First-principles data

formula & space group & case & method & volume [Å³/atom] \\
\hline
ZrS$_{1.487}$O$_{0.513}$ & P$\bar{3}$m1, trigonal & random substitutional alloy & r²SCAN+rVV10 & 22 \\